GdIrIn [P-62m, No. 189] by DFT (r2SCAN) → lowest formation energy of an A$_{B}$ + B$_{A}$ antisite defect pair 1.46 eV